DFT results

At the r2SCAN level, an O atom (bonded to 1 In, 1 Ga and 2 Zn; 2.55 Å from the defect) at an O vacancy (charge 0; the missing O was bonded to 1 In, 1 Ga and 2 Zn; nearest metals Ga at 1.5 Å, In at 1.9 Å, Zn at 2.4 Å, Zn at 2.5 Å and Zn at 3.6 Å) in low-density amorphous InGaZnO₄ (5.24 g/cm³) (remark: not checked against measurements; a learned potential made the glass; with the core hole its sign may differ) shows an O 1s BE shift (initial state only) vs. mean O BE of the defect-free film of 0.44 eV and an O 1s binding energy shift without final-state effects, relative to the same atom in the absence of the defect of 0.22 eV.